According to HSE06+SOC, B for Si in plane 2 (site 2, with 4 Si as neighbours) at a contact of amorphous Ti0.50Si0.50 on Si, sample 10 has a dopant segregation energy referenced to the bulk of -0.706 eV and an electron barrier height shift of 0.409 eV.
According to r2SCAN (VASP, relaxed, spin orbit: False), substitutional Sb_Si on the film side of the a-Ti0.50(Si,Ge)0.50/Si0.5Ge0.5 interface (wide sample 10, site 6, coordination: 4 Ti + 2 Si) has a dopant segregation energy referenced to the bulk of -0.994 eV, an electron barrier height shift of 0.000911 eV and a volume increase due to the dopant of 6.37 Å^3.
At the MP2 (PySCF, basis: jun-cc-pV(Q+d)Z) level, the oxidative addition of the H3Si–Cl bond to In(CH3) shows a dissociation energy of the complex back to reactants of 14.80 kJ mol⁻¹, an insertion TS energy relative to isolated reactants of 59.61 kJ mol⁻¹ and a reaction energy ΔE of -58.65 kJ mol⁻¹.
According to a tunnelling model on HSE06 (VASP, unrelaxed), Se_Si at the a-Ti0.33(Si,Ge)0.67/Si0.5Ge0.5 contact (sample 4, plane 3, site 2, neighbours: 1 Ge, 3 Si) has a log₁₀[ρc/(Ω cm²)] of -9.32.
At the LDA (Quantum ESPRESSO, on a learned potential's structure) level, a Σ17(410) grain boundary in Cu with C at both interstitial site 2 and the loose substitutional site, and S at the tight substitutional site shows an average segregation energy per defect of -1.24 eV and a γGB of -1.24 J/m2.
According to RPA (VASP, free layers: 2, layers: 4), atomic oxygen on a +4% strained Ni(111) surface has an E_ads(O) at 1/4 ML of -2.19 eV and an energy of adsorption of additional oxygen from 1/4 up to 1/2 monolayer coverage of -1.52 eV.
At the PET-MAD (a learned potential, unrelaxed) level, the S-doped a-Ti0.50(Si,Ge)0.50 contact on Si0.5Ge0.5 (wide sample 1, dopant on Ge site 8 in layer 2, coordination 1 Ti + 1 Ge + 2 Si) shows a dopant segregation energy referenced to the bulk of -1.12 eV.
At the r2SCAN meta-GGA level, a-Ti0.33Si0.67/Si (contact sample 1, dopant: Ga_Si, plane 4, site 4, NN: 4 Si) shows a volume increase due to the dopant of 0.468 Å^3, an energy left over after taking out the dopant atom of 8e-05 eV and a magnitude of the irreversible volume change left after dopant removal of 0.23 Å^3.